compound	space group	functional	remark	energy of mixing from TiTaVSi6 and TiTaNbSi6 in the P2 structure [meV/atom]
Ti$_2$Ta$_2$NbVSi$_{12}$	C2	RPBE	doubtful: it includes the strain energy of another functional's geometry	1.290